Computed values

r2SCAN predicts that the (101) surface of Th2Tl [I4/mcm] has a vacuum work function of 3.25 eV.
RPBE predicts that the (211) surface of Co [Im-3m] has a vacuum work function of 4.49 eV. Experimentally, Co (P63/mmc) has a work function of 4.9 eV.
r2SCAN predicts that the (001) face of tetragonal Mn₂Sb [P4/nmm, tetragonal] has a vacuum work function of 3.83 eV.
r2SCAN predicts that the (011) face of ZrPdAs [Pmmn, orthorhombic] has a vacuum work function of 4.36 eV.
r2SCAN predicts that the (001) face of Hf₅Co₂Sb₂ [Cmcm, orthorhombic] (nonmagnetic calculation) has a vacuum work function of 4.52 eV.
r2SCAN predicts that the (0001) face of Sc₂N [P3̄m1, trigonal] has a vacuum work function of 3.70 eV.
r2SCAN gives the (112̄) face of Hg₈Bi [P1̄, triclinic] a vacuum work function of 4.20 eV.
r2SCAN gives the (112) face of Pd₅PbP [P4/mmm, tetragonal] a vacuum work function of 4.61 eV.
PBEsol predicts that the (110) surface of Hf3Ge2 [P4/mbm] has a vacuum work function of 4.30 eV.
r2SCAN gives the (201̄) face of ZrFe₃Si₂ [C2/m, monoclinic] a vacuum work function of 3.62 eV.
r2SCAN predicts that the (211) face of Ni₄Cu₄Zn [I4/mmm, tetragonal] has a vacuum work function of 4.38 eV.
r2SCAN gives the (130) face of Nb₆GaC₄ [Cmcm, orthorhombic] a vacuum work function of 4.04 eV.
r2SCAN predicts that the (110) face of Ni₆AlGe [Fm3̄m, cubic] has a vacuum work function of 4.31 eV.
r2SCAN gives the (112̄1) face of IrB [P6̄m2, hexagonal] a vacuum work function of 5.01 eV.
r2SCAN gives the (111) face of TmNiGe₃ [Cmmm, orthorhombic] (nonmagnetic calculation) a vacuum work function of 4.11 eV.
PBEsol predicts that the (010) face of NbNiB₃ [Cmcm, orthorhombic] (nonmagnetic calculation) has a vacuum work function of 5.17 eV.
r2SCAN gives the (100) surface of Lu3Pd2Ga9 [Immm] a vacuum work function of 4.31 eV.
r2SCAN predicts that the (101) face of Th₅Cu₆ [Cmmm, orthorhombic] has a vacuum work function of 3.44 eV.
r2SCAN predicts that the (100) surface of Mg4Ir2B3 [C2/m] has a vacuum work function of 3.21 eV.
r2SCAN predicts that the (111) face of HgPb₂₆ [Fm3̄m, cubic] has a vacuum work function of 3.90 eV.
r2SCAN gives the (011̄2) face of L11 NiCu [R3̄m, rhombohedral] a vacuum work function of 4.87 eV.
r2SCAN gives the (101̄0) face of Ta₂Mo₅ [R3̄m, rhombohedral] a vacuum work function of 3.99 eV.
r2SCAN predicts that the (110) face of BaMg₂Au₃ [Cmcm, orthorhombic] has a vacuum work function of 3.13 eV.
r2SCAN gives the (103) face of LaNiCuSn₂ [P4/nmm, tetragonal] (nonmagnetic calculation) a vacuum work function of 3.97 eV.